HSE03 run on SrCuZnGe2 in P4/nmm, (100) surface, 6.4 Å film (remark: doubtful: it includes the strain energy of another functional's geometry) finished: E_surf = 0.81 J/m²
r2SCAN run on intermetallic In2Ag12AlGa in I4/mmm finished: reflectance at 589 nm = 84.13 %, real refractive index (589 nm) = 0.861, k (193 nm) = 1.460
LDA run on D022 VAl3 in I4/mmm, Pb substituting for Al (site 1 of 2), 1 in 27 finished: electronic density of states near the Fermi level (within about 0.4 eV) = 0.380 states/eV per atom
PBEsol run on Al3N2P in Cm, Va_P^{0} defect (site 1 of 2), 36-site supercell finished: net spin magnetic moment per cell = 1 μB, maximum atom-resolved spin moment = 0.065 μB
GAM run on enargite-type copper selenophosphate, Hg_Cu defect (site 1 of 2), doped with 8.33% mercury finished: calculated occupied-unoccupied gap = 0.000 eV
MACE-MPA-0 (machine-learned potential) run on In3PAs2 in P-3m1 finished: ΔHf = -0.03 eV/atom
r2SCAN+D3(BJ) run on zincite (zinc monoxide) finished: calculated width of the largest electronic gap close to EF = 1.252 eV, calculated occupied-unoccupied gap = 1.252 eV [observed: band gap 3.35 eV (wurtzite, 300 K, direct)]
MACE-MPA-0 (machine-learned potential) run on CuHg2InSe4 in Cm finished: wavenumber of the lowest-lying optical phonon at the Brillouin zone centre (negative if imaginary) = 19.65 cm-1